compound, space group, method, result
Ta-Rh-Au compound TaRhAu2, "Pmma, #51", DFT-r2SCAN, interband contribution to ε2 at 3 eV 19; interband contribution to ε2 at 5 eV 12
Eu-Ir-Ga compound Eu2IrGa3, "P63/mmc, #194", DFT-r2SCAN, interband contribution to ε2 at 0.5 eV 59; interband contribution to ε2 at 0.75 eV 41; interband contribution to ε2 at 1 eV 27; interband contribution to ε2 at 1.25 eV 26; interband contribution to ε2 at 1.5 eV 24; interband contribution to ε2 at 2 eV 18
strontium yttrium ruthenium silicide SrYRu2Si2, "P4mm, #99", DFT-r2SCAN, interband contribution to ε2 at 0.5 eV 25; interband contribution to ε2 at 0.75 eV 25; interband contribution to ε2 at 1 eV 23; interband contribution to ε2 at 1.25 eV 21; interband contribution to ε2 at 1.5 eV 15; interband contribution to ε2 at 2 eV 13
SrCuZn6, P4/mmm, DFT-r2SCAN, interband contribution to ε2 at 3 eV 4.0; interband contribution to ε2 at 5 eV 3.4